| formula | case | method | remark | absolute IR intensity A per cell (E-field perpendicular to the surface) [km/mol] |
|---|---|---|---|---|
| α-cristobalite SiO2(101) with 4.9 single silanols per nm² | band of the rock of CH3 bonded to Si (the highest in wavenumber of 3 such; 3 modes per cell) at the reacting site before the step O-SiMe3* + SiH2(NEt2)2 → O-SiH2(NEt2)* + SiMe3(NEt2) (earlier: SiMe3(NMe2) binds at O-H and loses NMe2 as HNMe2), 1.6 nm² cell | PBEsol | not checked against measurements | 50 |
| Si(110) surface with all other sites capped by H | band of the rock of SbH2 bonded to Si (one mode per cell) at the reacting site after the step SbH3(g) → SbH2* + H* (at two bonded surface atoms (bare Si and bare Si)), simulation cell of 1.3 nm² | r2SCAN+rVV10 | not checked against measurements; the product may have lower forms | 1.0 |
| bare Mo(110) | band of the Ta-Cl stretch of Cl bonded to Mo and Ta (mixed with the symmetric Mo-Cl stretch of Cl bonded to three Mo; one mode per cell) at the reacting site after the step TaCl5 → TaCl4* + Cl*, 1.1 nm² cell | PBEsol | not checked against measurements; the product may have lower forms | 0.3 |
| β-Si3N4(0001) with NH2 and NH coverages of 6.0 and 6.0 nm⁻² | band of the antisymmetric N-H stretch of hydrogen-bonded NH2 bonded to Hf and Si (one mode per cell) at the reacting site after the step N-H* + HfCl4 → N-HfCl3* + HCl, simulation cell of 1.5 nm² | PBEsol | not checked against measurements; the product may have lower forms | 41 |